Simulation summary

compound & symmetry & case & method & remark & result \\
\hline
non-polar Pbcn phase of HfO2 with 3.12% of the cations replaced by Mg and 3.12% by W & - & zero pressure, one Hf30MgWO64 SQS & DFT-LDA & not checked against measurements & energy difference from the polar Pca2_1 phase, E − E(Pca2_1) 104.5 meV per formula unit \\
wurtzite BeO & P6_3mc, hexagonal & N at an interstitial site, defect charge of -1 & GGA-PBEsol & - & distance between N and its nearest O neighbour 1.41 angstrom; N–O stretching force constant for the nearest O atom 33.5 eV/Å²; radial distance R of the 2 nearest Be atoms from N 1.58 angstrom; radial force constant kr between N and each of its 2 nearest Be neighbours 15.5 eV/Å²; d(N–Be) for the 3rd nearest Be atom 1.69 angstrom; N–Be stretching force constant for the 3rd nearest Be atom 7.3 eV/Å² \\
rutile TiO2, clean (110) surface & - & ordered monolayer of the sulfonic acid C12H26O3S (R-SO3H → RSO3* + H*, R = dodecyl, H* on a surface anion), 5.23 molecules per square nanometre, with 2 in the computational cell & rev-vdW-DF2 & this kind of calculation missed its lab check; sensitive to the slab's thickness; such changes were mostly too negative; not every molecule is bonded to the surface; protons moved, so the layer isn't quite the equation's product & change in work function after coating, taken as the vacuum-level step with band bending neglected -1.17 eV \\
parallel-stacked bilayer MoS2 along the AbA BcB → AbA CaC sliding path & - & vertical pressure Pz = 1 GPa, site labels in bottom-up order, uppercase anions & optB86b-vdW & not checked against measurements & interlayer shear strength 688 MPa \\
bulk diffusion of Si in Ru & - & - & RPBE & the same calculation in r2SCAN missed its lab check & total activation energy for diffusion 4.02 eV \\
O vacancy with added H and F near the interface of monoclinic HfO2(001) on amorphous SiO2 & - & defect depth 0.2 Å from interface 1, host m-HfO2 & r²SCAN & one site in one model; a metastable level in HSE06; the same calculation in HSE06 missed its lab check & Et − EV (+1/0, m-HfO2) 0.85 eV \\
zinc-blende ZnS & F-43m & interstitial C & r2SCAN with HSE06 band edges & a lower state may be missing; such peaks were too low in GaN & Eem (radiative e⁻ capture, initial charge +1) 1.40 eV \\
zinc-blende GaAs & - & As-site vacancy paired with substitutional C on the As site, M_tot = 1 μ_B at q = +1, M_tot = 0 μ_B at q = 0 & HISS & one charge is never the lowest (negative U); one vibration describes it poorly; such barriers missed their lab check, and real ones can be far lower & ΔEb for hole capture, q = 0 (classical, from potential energy curves along the configuration coordinate) 0.09 eV \\
interstitial Na near the a-HfO2/a-In3GaZn2O8 interface & - & 0.5 Å into the amorphous In3GaZn2O8 from interface 2, bonded to 5 O + 1 Zn at charge +1 & TASK & one site in one model; shallow levels aren't counted; includes a wider rearrangement of the stack & stable defect charge from VBM to CBM of amorphous In3GaZn2O8 1 e \\
beta-Ga2O3 & C2/m, monoclinic & substitutional Ca on the Ga site, 4i lattice site, nearest-neighbour shell of 6 O atoms, mean separation 2.00 Å & r²SCAN & - & Ca–O nearest-neighbour bond length for charge +1 2.14 angstrom; Ca off-site displacement, q = +1 0.11 angstrom \\
4H-SiC & P6_3mc, hexagonal & C-site vacancy paired with substitutional Ga on the Si site, 4H polytype, charge 0, spin 1/2, on the hexagonal site of Si and the quasi-cubic site of C, about Cs symmetry, nucleus: Si with 4 C at 1.88 to 1.91 Å, 3.05 Å from the atom with the most spin & DD-PBE0 on HSE06 geometries & - & N↑ − N↓ in the atom's Voronoi cell 0.015 electrons \\
third transition state in the aqueous cleavage of the Si-Si bond of Si(NH2)3-SiH3 (a cluster model of silicon-rich nitride) by F⁻ & - & 3 further explicit waters, etchant at 1 mol/L, associative path; at this point: H transfer & ωB97M-V/SMD//B3LYP-D4 & - & IAO-derived charge of the silicon center 1.85 e; leaving Si atom charge (IAO) 0.06 e \\
Si etch reaction in which HF(aq) and H3O⁺(aq) cleave the Si-Si bond of the model cluster SiH2F-SiH3 & - & explicit solvation by 3 extra waters, 1 molar etchant in preassociated form, associative channel & r2SCAN-D4/SMD//B3LYP-D4 & this method missed its lab check; the change with temperature is unreliable & log10 of the Eyring rate constant per bond (s⁻¹) at 80 °C and 1 M preassociated etchant -5.6 \\
RhAl & Pm-3m, cubic & substitutional Ta on the Rh site, chemical potentials bounded by the elemental phases or spontaneous vacancy formation, competing compounds not considered & RPBE on r2SCAN geometries & not checked against measurements & Ta impurity formation energy in the Rh-rich limit, referenced to bulk Ta 3.01 eV; Ta impurity formation energy in the Al-rich limit, referenced to bulk Ta 1.42 eV \\
Ta4N3 & I4/mmm, tetragonal & substitutional Be on the Ta site, NaCl-type lattice with ordered vacancies, most favourable of the nonequivalent sites & PBEsol on r2SCAN geometries & not checked against measurements & solution energy of Be relative to bulk Be and bulk Ta 1.51 eV \\
monoclinic ZrO2 & P21/c & Ag on Zr's site, net spin 0 μB at charge +1 and 1 μB at charge 0 & r²SCAN & the same atoms are lower as another defect; the spin is unsure; one charge is never the lowest (negative U); such energies were too low in their lab check & photon energy of vertical emission on electron capture at charge +1, if radiative 1.82 eV \\